Simulation summary

According to HSE06 ΔSCF on r2SCAN+rVV10 geometries, a C atom (bonded to 2 H, C and Al; C-C 1.53 Å, C-Al 1.97 Å; one of 2 alike) of intact adsorbed AlEt3 on α-cristobalite SiO₂(101) with OSiMe3 and OH coverages of 2.4 and 2.4 nm⁻² (coverage 0.61 × 10¹⁴ cm⁻²) (remark: its lab check passed, but had no case like this; one of several forms of this termination) has a C 1s core ionization energy (relative to the vacuum level of the surface with no adsorbate, calibrated using one experimental peak) of 287.54 eV.